Calculated properties

With WC, we obtain for tetragonal CdCs2GeTe4 (I-42m, tetragonal) an electron effective mass of 0.43 m0.
Calculations on CsGeSbBr6 (P312) with PBEsol yield an electron effective mass of 0.62 m0.
With HISS+SOC, we obtain for BaSrSi (Pnma) an electron effective mass of 0.19 m0.
Calculations on rhombohedral Li2SeI6 (R-3, rhombohedral) with rVV10 yield an electron effective mass of 0.66 m0.
Calculations on InAlS2 (C2) with r2SCAN (remark: doubtful) yield an electron effective mass of 0.65 m0.
Calculations on rhombohedral CaCsI3 (R-3c, rhombohedral) with HSE06 yield an electron effective mass of 0.33 m0.
With r2SCAN, we obtain for In2AlAs3 (C2221) an electron effective mass of 0.06 m0.
With r2SCAN+rVV10, we obtain for tetragonal Ca2RbCsAs2 (P4mm, tetragonal) an electron effective mass of 0.25 m0.
With HLE16, we obtain for orthorhombic Cd3Mg2S4Se (Imm2, orthorhombic) an electron effective mass of 0.30 m0.
With MS0, we obtain for triclinic HgCdMg4Se6 (P1, triclinic) an electron effective mass of 0.21 m0.
With HSE12s, we obtain for trigonal PbRaTeO6 (P312, trigonal) an electron effective mass of 0.42 m0.
With r2SCAN+D3(BJ), we obtain for a 2D sheet of orthorhombic MoWS3Se (Pmn21, orthorhombic) (3 monolayers) an electron effective mass of 0.40 m0.